{"compound": "ZrTiN2", "space_group": "R-3m", "system": "(10-17) surface", "method": "r2SCAN", "work function [eV]": 2.94}